When the I_{Te} defect (site 1 of 2) in monoclinic YSc₂In₃Te₆ in C2/m, no. 12 (substitution level 1/18) is calculated with r2SCAN, the ΔE_sub is 0.49 eV.